Computed values

Crystal; Space group; Case; Method; Remark; Result
Cd3Mg3Zn2S5Se3; Cm, monoclinic; -; mBJ; -; directional harmonic mean hole mass ⟨1/m_h*⟩⁻¹ 0.832 m_0
In2AlAs3(11-20) surface; P3m1, trigonal; 8.5-Å-thick slab; PBE+D3(BJ); doubtful: it includes the strain energy of another functional's geometry; surface energy γ 0.68 J/m^2
Sb2Te3; Pnma, orthorhombic; two-dimensional crystal, number of layers: 2; optB86b-vdW; -; IP 4.75 eV
Ba6N2AsP; Fm-3m, cubic; -; PBEsol; -; bulk modulus 43 GPa
TaW3Se8; Pmm2, orthorhombic; V_Se (q = 0) defect (site 3 of 4), pure-element reservoirs, 24-atom supercell; PBE+D3(BJ); -; defect formation energy 3.42 eV
BAs; P3m1; sheet, 2 layers; HSE06@PBE; -; electron affinity (EA) 4.03 eV
KMgAs(100) surface; P4/nmm, tetragonal; 9.2-Å-thick slab; PET-OMat-S+D3(BJ) (machine-learned potential); -; surface energy γ 0.69 J/m^2
Zr2GeSi3N8; Pm, monoclinic; -; MACE-MPA-0 (machine-learned potential); doubtful: the cell and its end members may not have kept one structure; energy of mixing ΔE_mix (reference states: Ge3Si3N8 and Zr3Si3N8, both in space group Pm) 11.28 meV per atom
TaTi3Si4; Pmmm, orthorhombic; W_Ta defect, 1 in every 4 substituted; PBEsol; -; "lattice parameter a 3.541 Å; b 4.319 Å; c lattice constant 7.535 Å; doped-site bond distance d_avg, averaged over the 12 nearest neighbours 2.736 Å; relative variation of the volume per atom -0.476 %"
L12 CuNi3(111) surface; -; 4.0-Å-thick slab; PBEsol; -; "DOS near E_F (about ±0.2 eV) 1.435 states/eV per atom; spin polarization ratio near the Fermi energy -68.79 %; highest spin magnetic moment among all atomic sites 0.584 μB"
rock-salt YN; Fm-3m; (110) surface, 20.8 Å film; HSE06@PBE; doubtful: the step to a band edge, which was taken from another method's bands, may not hold here; IP 3.59 eV
WMoSi4(100) surface; Cmmm, orthorhombic; 4.5-Å-thick slab; PBE; doubtful: it includes the strain energy of another functional's geometry; surface energy γ 2.20 J/m^2